{"compound": "tetragonal ScZr₂Bi", "space_group": "P4/mmm, no. 123", "method": "r2SCAN+rVV10", "rigidity modulus [GPa]": 36, "Young's modulus [GPa]": 96}
{"compound": "tetragonal Ta₆AlC₆O₂", "space_group": "P4̄m2, no. 115", "method": "r²SCAN", "rigidity modulus [GPa]": 188, "Young's modulus [GPa]": 463}
{"compound": "V2SiO4", "space_group": "Imma", "method": "r²SCAN", "rigidity modulus [GPa]": 88, "Young's modulus [GPa]": 229}
{"compound": "orthorhombic TiTaB₃", "space_group": "Cmcm, no. 63", "method": "r²SCAN", "rigidity modulus [GPa]": 245, "Young's modulus [GPa]": 568}
{"compound": "hexagonal Ti₄SiN₃", "space_group": "P6₃/mmc, no. 194", "method": "r²SCAN", "rigidity modulus [GPa]": 151, "Young's modulus [GPa]": 371}
{"compound": "orthorhombic Zn₅Mn₄O₉", "space_group": "Cmc2₁, no. 36", "method": "r²SCAN", "rigidity modulus [GPa]": 31, "Young's modulus [GPa]": 87}
{"compound": "cubic Sc₆Mg₂N", "space_group": "Fm3̄m, no. 225", "method": "r²SCAN", "rigidity modulus [GPa]": 47, "Young's modulus [GPa]": 114}
{"compound": "cubic ordered Zr₀.₂₅Ti₀.₇₅FeSb", "space_group": "P4̄3m, no. 215", "method": "r²SCAN", "rigidity modulus [GPa]": 66, "Young's modulus [GPa]": 164}
{"compound": "Ti5SnN2", "space_group": "Cmmm", "method": "r²SCAN", "rigidity modulus [GPa]": 71, "Young's modulus [GPa]": 187}
{"compound": "hexagonal Hf₃Nb₂Al₃N", "space_group": "P6₃/mcm, no. 193", "method": "r²SCAN", "rigidity modulus [GPa]": 90, "Young's modulus [GPa]": 226}
{"compound": "trigonal V₆C₅", "method": "r²SCAN", "rigidity modulus [GPa]": 186, "Young's modulus [GPa]": 447}
{"compound": "rhombohedral Ta₃WC₃", "space_group": "R3m, no. 160", "method": "r²SCAN", "rigidity modulus [GPa]": 183, "Young's modulus [GPa]": 461}